aqueous-phase [Cd(C2O4)(OH)(H2O)2]−, distorted trigonal bipyramidal, singlet, ligand bound by 2 carboxyl O; ligand, in any protonation state: oxalate
functional: ωB97M-V/SMD//B3LYP-D4 with no outer waters
q_IAO(Cd): 1.56 e
oxalate ligand IAO charge: -1.84 e
mean q_IAO per H₂O ligand: 0.05 e
IAO charge on the hydroxide ligand: -0.82 e
partial charge on the most positive H atom from intrinsic atomic orbital analysis: 0.430 e